{"compound": "trigonal NbB2", "space_group": "P-3m1, trigonal", "method": "DFT-r2SCAN", "unit-cell parameter a [Å]": 3.101, "length of lattice vector c [Å]": 3.325}
{"compound": "hexagonal ScSe", "space_group": "P-6m2, hexagonal", "method": "DFT-r2SCAN", "unit-cell parameter a [Å]": 3.666, "length of lattice vector c [Å]": 3.547}
{"compound": "tetragonal Bi2PdY", "space_group": "P4/nmm, tetragonal", "method": "DFT-r2SCAN", "unit-cell parameter a [Å]": 4.627, "length of lattice vector c [Å]": 9.472, "volumetric mass density [g cm⁻³]": 10.04, "mean distance to the closest neighbouring atom [Å]": 3.014, "shortest interatomic contact [Å]": 2.803}
{"compound": "rhombohedral ScYO3", "space_group": "R3, rhombohedral", "system": "La at the Sc position (LaSc) (site 2 of 2), sublattice concentration 1/8", "method": "DFT-HSE06", "unit-cell parameter a [Å]": 5.697, "length of lattice vector c [Å]": 14.59, "mean dopant-site bond length (CN = 6) [Å]": 2.574, "ΔV_atom/V_atom [%]": 0.773}